Computed values

Compound; Case; Method; Remark; Thermochemical threshold energy at 0 K [eV]
gas-phase NH₂⁺ formation via e⁻ + CrO₂Cl(NH₂) → CrO₂Cl + NH₂⁺ + 2e⁻; -; PBE0-D3(BJ)//ωB97X-D3(BJ); "not checked against measurements; the double hybrid and the other functionals disagree"; 13.90
gas-phase dissociative ionization e⁻ + nPr → C3H6 + H⁺ + 2 e⁻; parent molecule: propyl radical; ωB97M-V//ωB97X-D3(BJ); not checked against measurements; 14.84
the gas-phase dissociative ionization e⁻ + tBu-amd → (CH3)2CNC(CH3)NC(CH3)3 + CH3⁺ + 2 e⁻; parent molecule: the neutral radical of the N,N'-di-tert-butylacetamidinato ligand; PBE0-D3(BJ)//ωB97X-D3(BJ); not checked against measurements; 10.78
the gas-phase ion-pair formation e⁻ + BHCl2 → BCl2⁺ + H⁻ + e⁻; -; r²SCAN-D4//ωB97X-D3(BJ); not checked against measurements; 11.01
the gas-phase ion-pair formation e⁻ + Ga(NH3) → Ga⁻ + NH3⁺ + e⁻; -; B2GP-PLYP-D3(BJ)//ωB97X-D3(BJ); "not checked against measurements; an atom's spin-orbit lowering may be too small"; 10.23
gas-phase EI fragmentation pathway ZnH(OH) + e⁻ → [ZnH]⁺ + OH + 2e⁻; -; r²SCAN-D4//ωB97X-D3(BJ); not checked against measurements; 12.35
gas-phase ion-pair formation e⁻ + Ta(NEt2) → Ta⁻ + NEt2⁺ (rearranged) + e⁻; -; r²SCAN-D4//ωB97X-D3(BJ); "not checked against measurements; an atom's spin-orbit lowering may be too small"; 8.69
electron-impact ion-pair formation from gas-phase AsO₂I giving AsOI⁺ and O⁻; -; ωB97M-V//ωB97X-D3(BJ); "not checked against measurements; unsure, as CCSD(T) disagrees"; 10.83
the gas-phase dissociative ionization e⁻ + InCl2(OCH2CF3) → InCl2 + OCH2CF3⁺ (rearranged) + 2 e⁻; -; PBE0-D3(BJ)//ωB97X-D3(BJ); not checked against measurements; 10.84
the gas-phase ion-pair formation e⁻ + Sc(MeCp)2 → Sc(MeCp)⁺ + MeCp⁻ + e⁻; -; B2GP-PLYP-D3(BJ)//ωB97X-D3(BJ); not checked against measurements; 8.32
gas-phase dissociative ionization e⁻ + SiF3(SMe) → SiF3⁺ + SMe + 2 e⁻; -; B2GP-PLYP-D3(BJ)//ωB97X-D3(BJ); not checked against measurements; 13.04
gas-phase dissociative electron attachment e⁻ + i-Si4H10 → Si(SiH3)3⁻ + H; -; r²SCAN-D4//ωB97X-D3(BJ); not checked against measurements; 1.03
dissociative electron attachment to gas-phase TiF₄(CO) yielding F⁻ and TiF₃(CO); -; ωB97M-V//ωB97X-D3(BJ); not checked against measurements; 2.07
the gas-phase dissociative ionization e⁻ + GeH2(NHMe2) → GeH2⁺ (as loosely held pieces) + HNMe2 + 2 e⁻; -; ωB97M-V//ωB97X-D3(BJ); not checked against measurements; 9.90
the gas-phase dissociative ionization e⁻ + WO(NMe2)2 → WO(NMe2) + NMe2⁺ + 2 e⁻; -; PBE0-D3(BJ)//ωB97X-D3(BJ); "not checked against measurements; a ground state's spin is unsure; the ion is taken intact, though it has a lower isomer"; 12.68
gas-phase CO⁺ formation via e⁻ + ZnCl₂(CO) → ZnCl₂ + CO⁺ + 2e⁻; -; ωB97M-V//ωB97X-D3(BJ); not checked against measurements; 14.36
dissociative attachment (e + Ir(NH₂) → NH₂⁻ + Ir, gas phase); -; ωB97M-V//ωB97X-D3(BJ); not checked against measurements; 2.44
the gas-phase dissociative ionization e⁻ + Zn(dmae) → Zn⁺ + dmae + 2 e⁻; dmae: 2-dimethylaminoethoxo; r²SCAN-D4//ωB97X-D3(BJ); not checked against measurements; 11.01
dissociative electron attachment to gas-phase CHF₂CHF₂ yielding H⁻ and CHF₂CF₂; parent molecule: 1,1,2,2-tetrafluoroethane; r²SCAN-D4//ωB97X-D3(BJ); not checked against measurements; 3.45
dissociative electron attachment to gas-phase ReH₂ yielding H⁻ and ReH; -; PBE0-D3(BJ)//ωB97X-D3(BJ); "not checked against measurements; a ground state's spin is unsure"; 2.12
gas-phase dissociative ionization e⁻ + B(vinyl)2 → B(vinyl) + C2H3⁺ + 2 e⁻; -; B2GP-PLYP-D3(BJ)//ωB97X-D3(BJ); "not checked against measurements; spin-contaminated"; 12.65
e + BCl₂(NSi₂H₆) → Cl + BCl(NSi₂H₆)+ + 2e (dissociative ionization, gas phase); -; B2GP-PLYP-D3(BJ)//ωB97X-D3(BJ); not checked against measurements; 11.18
dissociative electron attachment to gas-phase SbO₂Cl yielding Cl⁻ and SbO₂; -; CCSD(T)//ωB97X-D3(BJ); not checked against measurements; -0.84
gas-phase dissociative ionization e⁻ + ZnMe(iBu) → ZnMe + iBu⁺ (rearranged) + 2 e⁻; -; PBE0-D3(BJ)//ωB97X-D3(BJ); not checked against measurements; 9.29